DFT results

r2SCAN+U+rVV10 predicts that Cs2Mg(SO4)2·6H2O (P21/c) has a calculated direct band gap of 5.81 eV.